| crystal | space group | system | method | remark | result |
|---|---|---|---|---|---|
| Ta2Si | I4/mcm | free-standing 1.17 nm thick (101) film, 18 atomic layers, both faces Ta-terminated and cut 0.34 Å above the next Si layer, 300 K, current along [1-1-1] | PBEsol + non-self-consistent spin-orbit coupling on rescaled r2SCAN geometries | not checked against measurements | ballistic conductance per unit width 3.48 G₀/nm; ballistic conductance per unit cross-sectional area 0.231 ×10¹⁵ S/m²; ballistic conductance per area normalized to the bulk value 0.782; conductivity ratio σ/σ_bulk assuming equal, constant relaxation times 0.325 |
| gas-phase dissociative ionization e⁻ + NiH(dmamp) → NiH⁺ + dmamp + 2 e⁻ | - | dmamp: 1-dimethylamino-2-methyl-2-propoxo | PBE0-D3(BJ)//ωB97X-D3(BJ) | not checked against measurements | thermochemical threshold Eth(0 K) 12.03 eV |